DFT results

DFT-PBEsol predicts that the (110) surface of orthorhombic tridymite (SiO2) [C2221] (13.1 Å film) has a mean distance to the nearest neighbour of 1.605 Å, a distance between the film's outermost nuclei of 10.79 Å and a shortest distance between two atoms of 1.544 Å.
DFT-r2SCAN predicts that a (110)-oriented surface of RhTaO4 [I4_1md] (slab thickness = 9.5 Å) has a mean distance to the nearest neighbour of 1.922 Å, a distance between the film's outermost nuclei of 9.094 Å and a shortest distance between two atoms of 1.852 Å.
DFT-PBEsol gives a (010)-oriented surface of Ta2NbC3 [Immm] (slab thickness = 6.7 Å) a mean distance to the nearest neighbour of 2.149 Å, a distance between the film's outermost nuclei of 4.634 Å and a shortest distance between two atoms of 2.073 Å.
DFT-PBE gives a (11-20)-oriented surface of WMoN2 [P3m1] (slab thickness = 4.4 Å) a mean distance to the nearest neighbour of 1.969 Å, a distance between the film's outermost nuclei of 3.202 Å and a shortest distance between two atoms of 1.922 Å.
DFT-PBEsol predicts that a (10-11)-oriented surface of germanium triphosphide [R-3m] (slab thickness = 10.3 Å) has a mean distance to the nearest neighbour of 2.284 Å, a distance between the film's outermost nuclei of 7.811 Å and a shortest distance between two atoms of 2.215 Å.
DFT-PBEsol gives a (11-20)-oriented surface of In2GaSb3 [P3m1] (slab thickness = 6.8 Å) a mean distance to the nearest neighbour of 2.732 Å, a distance between the film's outermost nuclei of 5.194 Å and a shortest distance between two atoms of 2.629 Å.
DFT-PBEsol gives a (100)-oriented surface of TiPdSi2 [Pmn2_1] (slab thickness = 3.9 Å) a mean distance to the nearest neighbour of 2.454 Å, a distance between the film's outermost nuclei of 2.268 Å and a shortest distance between two atoms of 2.424 Å.
rVV10 gives a free-standing 2D crystal of tungsten telluride [R3m] (2-layer stack) a mean distance to the nearest neighbour of 2.767 Å, a height between the outermost atoms of 10.82 Å and a mean spacing of the layers of 7.163 Å.
DFT-PBE predicts that the (010) surface of InGaAlAs3 [Cm] (6.2 Å film) has a mean distance to the nearest neighbour of 2.505 Å, a distance between the film's outermost nuclei of 4.784 Å and a shortest distance between two atoms of 2.451 Å.
DFT-PBEsol predicts that the (100) surface of YNi2B2C [I4/mmm] (7.0 Å film) has a mean distance to the nearest neighbour of 1.822 Å, a distance between the film's outermost nuclei of 5.461 Å and a shortest distance between two atoms of 1.457 Å.
DFT-PBE gives a (010)-oriented surface of SnGeS2 [Cm] (slab thickness = 4.0 Å) a mean distance to the nearest neighbour of 2.500 Å, a distance between the film's outermost nuclei of 2.186 Å and a shortest distance between two atoms of 2.453 Å.
DFT-PBEsol predicts that a (100)-oriented surface of Mg3Zn2O5 [C2/m] (slab thickness = 4.3 Å) has a mean distance to the nearest neighbour of 1.888 Å, a distance between the film's outermost nuclei of 2.934 Å and a shortest distance between two atoms of 1.857 Å.
DFT-PBE gives the (100) surface of Ru2GeSi [P21] (9.6 Å film) a mean distance to the nearest neighbour of 2.450 Å, a distance between the film's outermost nuclei of 8.157 Å and a shortest distance between two atoms of 2.392 Å.
DFT-PBE predicts that a (010)-oriented surface of ZrSiN2O [Cc] (slab thickness = 5.7 Å) has a mean distance to the nearest neighbour of 1.715 Å, a distance between the film's outermost nuclei of 4.721 Å and a shortest distance between two atoms of 1.616 Å.
DFT-PBEsol predicts that the (010) surface of AlBN2 [Pmc21] (5.0 Å film) has a mean distance to the nearest neighbour of 1.635 Å, a distance between the film's outermost nuclei of 3.161 Å and a shortest distance between two atoms of 1.564 Å.
DFT-PBEsol gives the (001) surface of RuNi2Cu2 [C2/m] (4.1 Å film) a mean distance to the nearest neighbour of 2.427 Å, a distance between the film's outermost nuclei of 3.176 Å and a shortest distance between two atoms of 2.409 Å.
DFT-PBEsol gives a (001)-oriented surface of Cd2P3I [C2/c] (slab thickness = 3.7 Å) a mean distance to the nearest neighbour of 2.429 Å, a distance between the film's outermost nuclei of 2.307 Å and a shortest distance between two atoms of 2.196 Å.
DFT-PBEsol predicts that a (001)-oriented surface of sodium thiophosphate [I-43m] (slab thickness = 10.4 Å) has a mean distance to the nearest neighbour of 2.345 Å, a distance between the film's outermost nuclei of 9.397 Å and a shortest distance between two atoms of 2.051 Å.
r²SCAN+D3(BJ) gives a free-standing 2D crystal of In2TeSe [Cm] (thickness 1 layer) a mean distance to the nearest neighbour of 2.710 Å, a height between the outermost atoms of 5.709 Å, a lattice constant a of 4.175 Å and a lattice constant b of 21.57 Å.
DFT-PBEsol predicts that a (110)-oriented surface of tungsten phosphide [I4_1md] (slab thickness = 5.7 Å) has a mean distance to the nearest neighbour of 2.376 Å, a distance between the film's outermost nuclei of 4.664 Å and a shortest distance between two atoms of 2.275 Å.
DFT-PBE predicts that a (110)-oriented surface of thortveitite-type indium disilicate (slab thickness = 15.7 Å) has a mean distance to the nearest neighbour of 1.735 Å, a distance between the film's outermost nuclei of 14.87 Å and a shortest distance between two atoms of 1.623 Å.
PBE+D3(BJ) gives a free-standing 2D crystal of Ga2TeSe [R3m] (thickness 1 layer) a mean distance to the nearest neighbour of 2.513 Å, a height between the outermost atoms of 4.899 Å and a lattice constant a of 3.931 Å.
DFT-PBEsol predicts that a (010)-oriented surface of InGa3As3Sb [Cm] (slab thickness = 4.2 Å) has a mean distance to the nearest neighbour of 2.459 Å, a distance between the film's outermost nuclei of 3.216 Å and a shortest distance between two atoms of 2.401 Å.
PBE+D3(BJ) gives a free-standing 2D crystal of Ta4MoS10 [Cm] (2-layer stack) a mean distance to the nearest neighbour of 2.445 Å, a height between the outermost atoms of 9.137 Å and a mean spacing of the layers of 5.958 Å.